Calculations on a single Mo adatom on the Al(111) surface alloy with 25 at.% Si in the outermost layer with PBEsol (remark: the same calculation in r2SCAN+rVV10 missed its lab check on metal adatoms; the adatom is metastable, as it's lower once it enters or rearranges the surface; the added element's arrangement is assumed) yield an adsorption energy relative to the free atom (negative = bound) of -5.028 eV.